First-principles data

* initially bare monoclinic HfO2(-111), after adsorbing 10.7 HBr per nm², 1.31 nm² cell: RPBE//r2SCAN+rVV10 (remark: a rebuilt layer, which a real surface needn't reach) vacuum level shift relative to the unmodified surface, referenced to the electrostatic potential deep in the slab 1.30 eV
* clean p(2×2)-reconstructed Si(100) surface with asymmetric (buckled) dimers after uptake of 8.5 Cl atoms/nm², surface unit cell of 1.18 nm²: RPBE//r2SCAN+rVV10 (remark: a rebuilt layer, which a real surface needn't reach; r2SCAN+rVV10 missed its lab check on level shifts) vacuum level shift relative to the unmodified surface, referenced to the electrostatic potential deep in the slab 0.64 eV
* (0001)-oriented α-Al$_{2}$O$_{3}$ with 10.2 HCl/nm² adsorbed on a previously adsorbate-free surface, surface unit cell of 1.37 nm²: r2SCAN+rVV10 (remark: a rebuilt layer, which a real surface needn't reach) vacuum level shift relative to the unmodified surface, referenced to the electrostatic potential deep in the slab 2.02 eV
* initially bare AlN(10-10), after adsorbing 4.3 F per nm², 0.93 nm² cell: RPBE//r2SCAN+rVV10 (remark: a rebuilt layer, which a real surface needn't reach) vacuum level shift relative to the unmodified surface, referenced to the electrostatic potential deep in the slab 1.74 eV
* α-quartz SiO$_{2}$(0001) surface bearing 9.7 geminal silanols per nm², with 6.3 OH per nm² then replaced by Cl, surface unit cell of 1.44 nm²: RPBE//r2SCAN+rVV10 vacuum level shift relative to the unmodified surface, referenced to the electrostatic potential deep in the slab 0.46 eV